Computed values

| formula | space group | method | remark | magnetic moment per atom [μB per atom] |
|---|---|---|---|---|
| TiHf3PoTe | P4mm | r2SCAN+D4 | the magnetic order is undecided | 0.00 |